Simulation summary

| compound | space group | system | method | result |
|---|---|---|---|---|
| La4N2Se2S | C2/m | (001) surface, ending in Se over La, from the bulk band edges | r2SCAN meta-GGA | IP 5.31 eV |
| double perovskite La<sub>2</sub>MgIrO<sub>6</sub> | - | (010) facet, 2 O termination above La, from the bulk band edges | r2SCAN meta-GGA | electron affinity (EA) 4.20 eV |